[r²SCAN+rVV10] GaSbTe (space group R-3m, No. 166): volume per atom = 32.0 Å³/atom
[DFT (r2SCAN)] TiSc2Si (space group I4/mmm, No. 139): volume per atom = 18.6 Å³/atom
[DFT (r2SCAN)] ZnCo2Si (space group Fm-3m, No. 225): volume per atom = 10.8 Å³/atom
[DFT (r2SCAN)] Cu9Ge (space group P-1, No. 2): volume per atom = 11.8 Å³/atom
[r²SCAN+rVV10] zirconium dicarbonate (space group Pbcn, No. 60): volume per atom = 14.1 Å³/atom
[r²SCAN+rVV10] KLiNb2O4 (space group P-3m1): volume per atom = 10.9 Å³/atom
[DFT (r2SCAN)] Ti2SiO6 (space group I-4, No. 82): volume per atom = 12.8 Å³/atom
[r²SCAN+rVV10] VRhS3 (space group Pna21, No. 33): volume per atom = 16.1 Å³/atom
[HSE06+D3] C24H20O2N8S16 (space group P-1): volume per atom = 13.4 Å³/atom
[DFT (r2SCAN)] SrSn2Se5 (space group P21/m): volume per atom = 28.3 Å³/atom
[DFT (r2SCAN)] Y5B (space group P2/c): volume per atom = 28.7 Å³/atom
[DFT (r2SCAN)] Nb2NiN4 (space group P-1, No. 2): volume per atom = 11.8 Å³/atom